First-principles data

r2SCAN gives an O atom (bonded to 1 In, 1 Ga and 1 Zn; to 2 In, 1 Ga and 1 Zn without the defect; 2.65 Å from the defect) at an O vacancy holding two H (charge +2; as one H on metal and a hydroxyl; the missing O was bonded to 4 In; nearest metals In at 2.2 Å, In at 2.2 Å, In at 2.5 Å, Zn at 3.0 Å and In at 3.1 Å) in amorphous In-Ga-Zn oxide (In:Ga:Zn = 2:1:3) (remark: such values missed their lab check; a learned potential made the glass; includes a lasting rearrangement of the glass) a C_Q(¹⁷O) of 4.58 MHz and a η (EFG) of 0.30.

HSE06 on r2SCAN geometries predicts that an O atom (bonded to 4 In; 3.84 Å from the defect) at interstitial H (charge -1; as H on metal; nearest metals In at 1.9 Å, In at 1.9 Å, Ga at 2.6 Å, In at 3.2 Å and Ga at 3.3 Å) in amorphous indium gallium oxide with an atomic In:Ga ratio of 2:1 (remark: such values missed their lab check; a learned potential made the glass; usually not the lowest form at this charge; includes a lasting rearrangement of the glass) has a C_Q(¹⁷O) of 2.00 MHz.

r2SCAN gives an O atom (bonded to 1 In and 3 Zn; 3.07 Å from the defect) at an O vacancy holding one H (charge -1; as H on metal; the missing O was bonded to 2 In and 2 Zn; nearest metals Zn at 1.9 Å, In at 2.1 Å, Zn at 2.7 Å, In at 3.0 Å and Ga at 3.2 Å) in non-crystalline In–Ga–Zn oxide with [In]:[Ga]:[Zn] = 1:1:2 (remark: such values missed their lab check; a learned potential made the glass; metals trap two of the electrons, and in HSE06 such forms are almost never as stable as charge +1) a C_Q(¹⁷O) of 3.04 MHz and a η (EFG) of 0.19.

r2SCAN gives an O atom (bonded to 2 In and 1 Ga; 3.23 Å from the defect) at an O vacancy (charge +2; the missing O was bonded to 1 In, 1 Ga and 2 Zn; nearest metals In at 2.2 Å, Zn at 2.3 Å, Ga at 2.5 Å, Zn at 2.6 Å and In at 3.6 Å) in non-crystalline In–Ga–Zn oxide with [In]:[Ga]:[Zn] = 3:2:1 (remark: such values missed their lab check; a learned potential made the glass; includes a lasting rearrangement of the glass) a C_Q(¹⁷O) of 4.27 MHz and a η (EFG) of 0.52.

LAK on r2SCAN geometries gives an O atom (bonded to 3 Ga; 3.43 Å from the defect) at an O vacancy (charge 0; the missing O was bonded to 1 In and 2 Ga; nearest metals Ga at 1.5 Å, In at 1.9 Å, Ga at 2.4 Å, In at 3.2 Å and Ga at 3.6 Å) in amorphous indium gallium oxide with an atomic In:Ga ratio of 1:2 (remark: such values missed their lab check; a learned potential made the glass) a C_Q(¹⁷O) of 4.06 MHz.

r2SCAN gives an O atom (bonded to 3 In and 1 Ga at 1.88 to 2.35 Å) in amorphous In-Ga oxide (In:Ga = 3:1) (defect-free, quenched sample 7) (remark: such values missed their lab check; a learned potential made the glass) a C_Q(¹⁷O) of 3.64 MHz and a η (EFG) of 0.33.

HSE06 on r2SCAN geometries gives an O atom (neighbours Zn at 1.92 Å (which has 4 O), In at 2.05 Å (5 O), In at 2.12 Å (5 O); 2.5 Å from the defect) at an O vacancy (charge +2; the missing O was bonded to 3 In and 1 Zn; nearest metals In at 2.3 Å, In at 2.5 Å, In at 2.6 Å, In at 2.8 Å and Zn at 2.9 Å) in amorphous indium zinc oxide with an atomic In:Zn ratio of 2:1 (remark: such values missed their lab check; a learned potential made the glass; includes a lasting rearrangement of the glass) a C_Q(¹⁷O) of 4.98 MHz and a η (EFG) of 0.50.

LAK on r2SCAN geometries gives an O atom (bonded to 1 In and 3 Ga; 3.94 Å from the defect) at interstitial H (charge -1; as a hydroxyl; nearest metals Ga at 2.3 Å, In at 2.7 Å, In at 2.8 Å, In at 3.1 Å and Ga at 3.2 Å) in amorphous In-Ga-Zn oxide (In:Ga:Zn = 2:3:1) (remark: such values missed their lab check; a learned potential made the glass; it may ionize in a larger cell; metals trap two of the electrons, and in HSE06 such forms are almost never as stable as charge +1) a C_Q(¹⁷O) of 2.77 MHz.

r2SCAN predicts that an O atom (bonded to 3 Ga at 1.84 to 2.10 Å) in amorphous Ga-Zn oxide (Ga:Zn = 2:1) (defect-free, quenched sample 8) (remark: such values missed their lab check; a learned potential made the glass) has a C_Q(¹⁷O) of 4.86 MHz and a η (EFG) of 0.89.

HSE06 on r2SCAN geometries predicts that an O atom (bonded to 1 Ga and 3 Zn at 1.85 to 2.10 Å) (the 3rd highest in coupling of 3 such) in amorphous gallium zinc oxide with an atomic Ga:Zn ratio of 1:2 (melt-quench model no. 7, without defects) (remark: such values missed their lab check; a learned potential made the glass) has a C_Q(¹⁷O) of -3.63 MHz.

r2SCAN gives an O atom (bonded to 3 Ga at 1.86 to 1.94 Å) (the higher in coupling of 2 such) in Ga$_2$O$_3$ (amorphous) (melt-quench model no. 6, without defects) (remark: such values missed their lab check; a learned potential made the glass) a C_Q(¹⁷O) of 6.08 MHz and a η (EFG) of 0.17.

LAK on r2SCAN geometries gives an O atom (bonded to 1 In and 2 Zn; 2.72 Å from the defect) at interstitial H (charge +1; as a hydroxyl; nearest metals Zn at 2.4 Å, Ga at 2.4 Å, Zn at 2.6 Å, In at 2.7 Å and Ga at 3.3 Å) in non-crystalline In–Ga–Zn oxide with [In]:[Ga]:[Zn] = 1:1:4 (remark: such values missed their lab check; a learned potential made the glass; includes a lasting rearrangement of the glass) a C_Q(¹⁷O) of 3.40 MHz.

LAK on r2SCAN geometries predicts that an O atom (bonded to 4 In; 3.52 Å from the defect) at interstitial H (charge -1; as H on metal; nearest metals Zn at 1.6 Å, In at 2.6 Å, Zn at 2.7 Å, Ga at 3.1 Å and Zn at 3.1 Å) in non-crystalline In–Ga–Zn oxide with [In]:[Ga]:[Zn] = 5:1:6 (remark: such values missed their lab check; a learned potential made the glass; usually not the lowest form at this charge; includes a lasting rearrangement of the glass) has a C_Q(¹⁷O) of -2.81 MHz.

HSE06 on r2SCAN geometries predicts that an O atom (bonded to 1 In, 1 Ga and 1 Zn; to 2 In, 1 Ga and 1 Zn without the defect; 3.11 Å from the defect) at two interstitial H from a split H2 (charge 0; as one H on metal and a hydroxyl; the metals nearest to either H are In at 1.7 Å, Zn at 2.4 Å, Zn at 2.4 Å, In at 2.8 Å and Zn at 3.4 Å) in low-density amorphous structure of InGaZnO$_4$ at 4.75 grams per cubic centimetre (remark: such values missed their lab check; a learned potential made the glass; the structure isn't a minimum in HSE06) has a C_Q(¹⁷O) of -3.74 MHz.

LAK on r2SCAN geometries predicts that an O atom (bonded to 3 Ga; 2.99 Å from the defect) (the lower in coupling of 2 such) at interstitial H (charge -1; as H on metal; nearest metals Ga at 1.6 Å, Zn at 1.9 Å, Ga at 3.0 Å, Ga at 3.2 Å and Ga at 3.2 Å) in amorphous Ga-Zn oxide (Ga:Zn = 5:1) (remark: such values missed their lab check; a learned potential made the glass; usually not the lowest form at this charge) has a C_Q(¹⁷O) of 3.50 MHz.

HSE06 on r2SCAN geometries predicts that an O atom (bonded to 3 In at 2.06 to 2.13 Å) in amorphous In-Zn oxide (In:Zn = 5:1) (defect-free, quenched sample 6) (remark: such values missed their lab check; a learned potential made the glass) has a C_Q(¹⁷O) of 4.08 MHz.

r2SCAN predicts that an O atom (bonded to 1 In and 3 Zn; 3.92 Å from the defect) at interstitial H (charge -1; as a hydroxyl; nearest metals Zn at 2.4 Å, In at 2.5 Å, Zn at 2.6 Å, Zn at 3.0 Å and In at 3.0 Å) in non-crystalline In–Ga–Zn oxide with [In]:[Ga]:[Zn] = 2:1:2 (remark: such values missed their lab check; a learned potential made the glass; it may ionize in a larger cell; metals trap two of the electrons, and in HSE06 such forms are almost never as stable as charge +1; includes a lasting rearrangement of the glass) has a C_Q(¹⁷O) of -1.13 MHz and a η (EFG) of 0.24.

r2SCAN gives an O atom (bonded to 3 In; 3.32 Å from the defect) at an O vacancy (charge +2; the missing O was bonded to 3 In; nearest metals In at 2.3 Å, In at 2.4 Å, In at 3.3 Å, In at 3.4 Å and In at 4.0 Å) in In$_2$O$_3$ (amorphous) (remark: such values missed their lab check; a learned potential made the glass; includes a lasting rearrangement of the glass) a C_Q(¹⁷O) of 5.48 MHz and a η (EFG) of 0.58.

r2SCAN gives an O atom (bonded to 3 In and 1 Zn at 1.97 to 2.17 Å) in non-crystalline In–Ga–Zn oxide with [In]:[Ga]:[Zn] = 4:1:1 (melt-quench model no. 6, without defects) (remark: such values missed their lab check; a learned potential made the glass) a C_Q(¹⁷O) of 2.00 MHz and a η (EFG) of 0.18.

LAK on r2SCAN geometries predicts that an O atom (bonded to 1 In and 3 Zn; 3.65 Å from the defect) at an O vacancy (charge 0; the missing O was bonded to 5 Zn; nearest metals Zn at 1.7 Å, Zn at 1.8 Å, Zn at 2.0 Å, Zn at 2.1 Å and Zn at 2.5 Å) in amorphous In-Zn oxide (In:Zn = 1:2) (remark: such values missed their lab check; a learned potential made the glass; it may ionize in a larger cell) has a C_Q(¹⁷O) of -1.09 MHz.

r2SCAN gives an O atom (bonded to 3 Ga; 3.26 Å from the defect) at interstitial H (charge -1; as H on metal; nearest metals Ga at 1.5 Å, In at 2.3 Å, Ga at 2.3 Å, Ga at 3.5 Å and Ga at 3.5 Å) in amorphous indium gallium oxide with an atomic In:Ga ratio of 1:5 (remark: such values missed their lab check; a learned potential made the glass; usually not the lowest form at this charge; includes a lasting rearrangement of the glass) a C_Q(¹⁷O) of 5.79 MHz and a η (EFG) of 0.20.

r2SCAN gives an O atom (bonded to 3 Ga; to 3 Ga and 1 Zn without the defect; 3.59 Å from the defect) at an O vacancy with two H 2.2 and 4.7 Å away (charge +2; as one H on metal and a hydroxyl; the missing O was bonded to 2 In, 1 Ga and 1 Zn; the metals nearest to the vacant site are Zn at 2.0 Å, Ga at 2.1 Å, In at 2.5 Å, In at 2.9 Å and Ga at 3.2 Å) in non-crystalline In–Ga–Zn oxide with [In]:[Ga]:[Zn] = 1:2:1 (remark: such values missed their lab check; a learned potential made the glass) a C_Q(¹⁷O) of 3.78 MHz and a η (EFG) of 0.67.

r2SCAN gives an O atom (bonded to 4 In; 3.13 Å from the defect) at an O vacancy with one H 2.7 Å away (charge -1; as H on metal; the missing O was bonded to 2 In and 1 Ga; the metals nearest to the vacant site are In at 1.5 Å, Ga at 1.7 Å, In at 2.9 Å, Zn at 3.2 Å and In at 3.3 Å) in non-crystalline In–Ga–Zn oxide with [In]:[Ga]:[Zn] = 3:1:1 (remark: such values missed their lab check; a learned potential made the glass; metals trap two of the electrons, and in HSE06 such forms are almost never as stable as charge +1; includes a lasting rearrangement of the glass) a C_Q(¹⁷O) of 3.04 MHz and a η (EFG) of 0.35.

LAK on r2SCAN geometries predicts that an O atom (bonded to 2 In and 1 Ga; 2.56 Å from the defect) at an O vacancy with one H 3.4 Å away (charge -1; as H on metal; the missing O was bonded to 3 In and 1 Ga; the metals nearest to the vacant site are In at 1.5 Å, In at 2.0 Å, Ga at 2.2 Å, In at 3.3 Å and Ga at 3.6 Å) in amorphous indium gallium oxide with an atomic In:Ga ratio of 1:1 (remark: such values missed their lab check; a learned potential made the glass; metals trap two of the electrons, and in HSE06 such forms are almost never as stable as charge +1) has a C_Q(¹⁷O) of -2.85 MHz.

HSE06 on r2SCAN geometries predicts that an O atom (bonded to 3 Ga; 3.58 Å from the defect) at interstitial H (charge -1; as a hydroxyl; nearest metals Ga at 2.5 Å, Zn at 2.7 Å, In at 2.7 Å, Ga at 3.0 Å and In at 3.0 Å) in non-crystalline In–Ga–Zn oxide with [In]:[Ga]:[Zn] = 1:4:1 (remark: such values missed their lab check; a learned potential made the glass; it may ionize in a larger cell; metals trap two of the electrons, and in HSE06 such forms are almost never as stable as charge +1; includes a lasting rearrangement of the glass) has a C_Q(¹⁷O) of 5.98 MHz.

LAK on r2SCAN geometries gives an O atom (bonded to 3 In; 2.57 Å from the defect) at interstitial H (charge -1; as a hydroxyl; nearest metals In at 2.4 Å, In at 2.5 Å, Zn at 2.6 Å, Zn at 2.8 Å and In at 3.0 Å) in amorphous In-Zn oxide (In:Zn = 1:3) (remark: such values missed their lab check; a learned potential made the glass; it may ionize in a larger cell; metals trap two of the electrons, and in HSE06 such forms are almost never as stable as charge +1) a C_Q(¹⁷O) of 3.90 MHz.

r2SCAN predicts that an O atom (bonded to 2 Ga and 2 Zn; 3.44 Å from the defect) at an O vacancy (charge +2; the missing O was bonded to 1 Ga and 3 Zn; nearest metals Ga at 2.1 Å, Zn at 2.7 Å, Zn at 2.8 Å, Zn at 2.9 Å and Ga at 3.2 Å) in amorphous gallium zinc oxide with an atomic Ga:Zn ratio of 1:1 (remark: such values missed their lab check; a learned potential made the glass; includes a lasting rearrangement of the glass) has a C_Q(¹⁷O) of -1.15 MHz and a η (EFG) of 0.52.

LAK on r2SCAN geometries predicts that an O atom (bonded to 2 In and 2 Zn; 3.50 Å from the defect) at interstitial H (charge -1; as a hydroxyl; nearest metals Zn at 2.5 Å, Zn at 2.6 Å, In at 2.7 Å, In at 2.8 Å and In at 3.1 Å) in non-crystalline In–Ga–Zn oxide with [In]:[Ga]:[Zn] = 1:3:6 (remark: such values missed their lab check; a learned potential made the glass; metals trap two of the electrons, and in HSE06 such forms are almost never as stable as charge +1) has a C_Q(¹⁷O) of -3.24 MHz.

LAK on r2SCAN geometries predicts that an O atom (bonded to 1 Ga and 2 Zn; to 2 Ga and 2 Zn without the defect; 2.26 Å from the defect) at an O vacancy holding one H (charge +1; as H on metal; the missing O was bonded to 1 Ga and 3 Zn; nearest metals Zn at 1.9 Å, Ga at 2.0 Å, Zn at 2.0 Å, Zn at 2.4 Å and Zn at 3.1 Å) in amorphous gallium zinc oxide with an atomic Ga:Zn ratio of 1:5 (remark: such values missed their lab check; a learned potential made the glass) has a C_Q(¹⁷O) of 3.55 MHz.